DFT results

Compound, Symmetry, Case, Theory, Remark, Result
"slab model of the orthorhombic Pca21 Hf0.5Zr0.5O2 (101) surface (free-standing, 8 cation layers)", -, "polar axis [001], Hf planes alternating with Zr planes, adsorbed Cl⁻ (positive face) and H⁺ (negative face), each at a coverage of 1 per 37 Å²", HSE06 on r²SCAN+rVV10 geometries, not checked against measurements; the bare film is only metastable, "ΔE per surface charge pair added by HCl uptake, vs. the bare slab (negative if favorable) -3.277 eV"
bare β-Si3N4(10-10), -, "surface N atom (bonded to 3 Si; 2.0 Å below the adsorbate-free surface's top heavy atom; one of 2 alike) beside intact adsorbed CO, coverage 0.76 per nm²", r²SCAN on r²SCAN+rVV10 geometries, a bond of the surface opens, Bader atomic charge q(N) in the electronic ground state -2.31 e; atoms-in-molecules (AIM) charge on N with the core vacancy present and its charge counted -1.75 e
HfSiO4, I41/amd, "La on Hf's site next to La on Hf's site, charge -1, spin 1/2, about C2h symmetry, nucleus: O with 1 Si at 1.61 Å, 1 Hf at 2.16 Å and 1 La at 2.27 Å, 4.18 Å from the atom with the most spin, mean of 2 alike", r²SCAN on HSE06 geometries, in a test radical the isotropic part was over 25% off the all-electron value, a_iso(¹⁷O) -10.2 MHz; anisotropic ¹⁷O hyperfine coupling constant b (A∥ = a + 2b) -9.99 MHz
rock-salt PbSe, -, "Sb-for-Pb substitution (Sb_{Pb}), chemical potentials referenced to the elemental phases", HSE06 hybrid DFT, not checked against measurements, defect formation energy with EF halfway between the VBM and CBM 0.96 eV; thermodynamically stable charge state at EF = E_VBM + Eg/2 1 e; E_form at the VBM (q = +1) 0.60 eV
freestanding (101)-oriented rutile GeO2 (P42/mnm) film 6 cation layers thick, -, "2×1 supercell, 2 × (NH substituted for O) per 46 Å² cell on each surface", one-shot HSE06 on r²SCAN+rVV10 orbitals and geometries, this method missed its lab check; sensitive to the arrangement of H; the k-mesh can miss a band edge, IE from the bulk valence band edge (two-face mean) 8.22 eV
α-cristobalite SiO2(101) with 4.9 single silanols per nm², -, "C atom (in C12H14O3Y; bonded to 3 C and Y; C-C 1.41 to 1.49 Å, C-Y 2.71 Å) of the adsorbed product of the step O-Y(MeCp)2* + O3 → O-Y(MeCp)(MeCpO3)* (earlier: Y(MeCp)3 binds at O-H and loses MeCp as MeCpH), coverage 0.61 per nm²", PBEsol ΔSCF on r²SCAN+rVV10 geometries, "its lab check passed, but had no case like this; the product may have lower forms", "C 1s core-level binding energy (CLBE, from the surface's pre-adsorption vacuum level, aligned to one measured peak) 290.38 eV"
"freestanding HfO2 membrane with (112) faces and 8 cation layers, derived from the tetragonal P42/nmc polymorph", -, "top and bottom surfaces each with 1 O swapped for as many NH per 36 Å², Miller indices of the 3.6 × 3.6 × 5.2 Å cell", HSE06 on r²SCAN+rVV10 geometries, not checked against measurements; it may have no barrier to the lower form; sensitive to the arrangement of H; only metastable; the k-mesh can miss a band edge, χ (mean of both faces) 1.25 eV; calculated band gap (counting any surface states) 5.2 eV
amorphous ternary oxide containing indium and gallium in a mole ratio of 2 to 1, -, "H atom (neighbours Ga at 1.90 Å (which has 4 O), In at 1.95 Å (4 O), In at 2.43 Å (5 O); nearest O at 2.47 and 2.51 Å) at an O vacancy holding one H (charge +1; as H on metal; the missing O was bonded to 2 In and 1 Ga; nearest metals Ga at 2.0 Å, In at 2.1 Å, In at 2.2 Å, In at 3.4 Å and In at 3.6 Å)", r2SCAN meta-GGA, "such values missed their lab check, which had only other elements; a learned potential made the glass; includes a lasting rearrangement of the glass", ²H C_Q 0.028 MHz; electric-field-gradient (EFG) asymmetry η 0.86